DFT results

According to transition-state theory on optB88-vdW//r2SCAN+rVV10, the reaction [C8H17O3P]H* + Hf(NMe2)4 → [C8H17O3P]Hf(NMe2)3* + HNMe2 (Hf(NMe2)4 = tetrakis(dimethylamido)hafnium) at a full inhibitor layer of octylphosphonic acid (bound by OctPO3H2 + OH* → PC8H18O3* + H2O; 4.1 per nm²), less one molecule per cell, on amorphous SiO2 with 4.1×10¹⁴ OH/cm² (1.45 nm² supercell, gas pressure 10 Pa) (remark: not checked against measurements; one patch of a glass that a learned potential made; the reference layer relaxed to a lower form; the separated products may be too high; the slab has a lower form; with estimated vibrations) has a Arrhenius activation energy of desorption of the gaseous product (250 °C) of 0.67 eV and a log10 of the rate constant of desorption of the gaseous product in s⁻¹ (250 °C) of 8.0.
According to transition-state theory on optB88-vdW//r2SCAN+rVV10, the reaction C4H7O2* → C3H7* + CO2 at a full inhibitor layer of butanoic acid (bound by nPrCOOH → C4H7O2* + ½ H2; 5.6 per nm²) on pristine TiN(100) (1.78 nm² supercell) (remark: r2SCAN+rVV10 missed its lab check on layers' densities and losses; with estimated vibrations) has a Arrhenius activation energy of desorption of the gaseous product (250 °C) of 0.37 eV and a log10 of the rate constant of desorption of the gaseous product in s⁻¹ (250 °C) of 12.5.
According to transition-state theory on optB88-vdW//r2SCAN+rVV10, the reaction O-H* + HfCp(OMe)3 → O-Hf(C5H5)(OMe)2* + MeOH (HfCp(OMe)3 = (cyclopentadienyl)trimethoxohafnium) at a full inhibitor layer of aniline (bound by aniline + OH* → C6H6N* + H2O; 4.2 per nm²), less one molecule per cell, on amorphous HfO2 with 6.7×10¹⁴ OH/cm² (1.19 nm² supercell, gas pressure 10 Pa) (remark: not checked against measurements; one patch of a glass that a learned potential made; with estimated vibrations) has a Arrhenius activation energy of desorption of the gaseous product (250 °C) of 0.48 eV and a log10 of the rate constant of desorption of the gaseous product in s⁻¹ (250 °C) of 12.3.
At the transition-state theory on rev-vdW-DF2//r2SCAN+rVV10 level, the reaction C6H9* + H2O → BuCCH + OH* at a full inhibitor layer of 1-hexyne (bound by BuCCH → C6H9* + ½ H2; 6.3 per nm²) on bare Ru(0001) surface (1.57 nm² supercell, gas pressure 10 Pa) (remark: r2SCAN+rVV10 missed its lab check on layers' densities and losses; other bonds change too) shows a Arrhenius activation energy of desorption of the gaseous product (250 °C) of 1.58 eV and a log10 of the rate constant of desorption of the gaseous product in s⁻¹ (250 °C) of 4.9.
According to transition-state theory on HSE06-D3(BJ)//r2SCAN+rVV10, the reaction C4H7O2* + H2 → nPrCOOH + H* at a full inhibitor layer of butanoic acid (bound by nPrCOOH + OH* → C4H7O2* + H2O; 4.5 per nm²) on amorphous Al2O3 with 7.2×10¹⁴ OH/cm² (1.11 nm² supercell, gas pressure 10 Pa) (remark: r2SCAN+rVV10 missed its lab check on layers' densities and losses; one patch of a glass that a learned potential made; the reference surface relaxed to a lower form; the slab has a lower form) has a Arrhenius activation energy of desorption of the gaseous product (250 °C) of 0.67 eV and a log10 of the rate constant of desorption of the gaseous product in s⁻¹ (250 °C) of 10.7.
According to transition-state theory on r2SCAN+rVV10, the reaction N-H* + MoCl5 → N-MoCl4* + HCl on (NH2 + H)/Si(100)-(2×1) (1 NH2 and 1 H per dimer, all NH2 on the same side of the row) (1.18 nm² supercell, gas pressure 10 Pa) (remark: not checked against measurements; other bonds change too; the adsorbed by-product has given its proton to another atom) has a Arrhenius activation energy of desorption of the gaseous product (250 °C) of 0.86 eV, a log10 of the prefactor of desorption of the gaseous product in s⁻¹ (250 °C) of 16.4 and a log10 of the rate constant of desorption of the gaseous product in s⁻¹ (250 °C) of 8.2.
At the transition-state theory on r2SCAN+rVV10 level, the reaction C2H5O* → C2H4O + H* at a full inhibitor layer of ethanol (bound by EtOH + OH* → C2H5O* + H2O; 5.7 per nm²) on wurtzite-structure (B4) CoO(0001) with 5.7 bridging OH per nm², standing in for the native oxide of cobalt (1.40 nm² supercell) (remark: this method missed its lab check on layers' densities and losses; with estimated vibrations) shows a Arrhenius activation energy of desorption of the gaseous product (250 °C) of 0.86 eV, a log10 of the prefactor of desorption of the gaseous product in s⁻¹ (250 °C) of 16.9 and a log10 of the rate constant of desorption of the gaseous product in s⁻¹ (250 °C) of 8.6.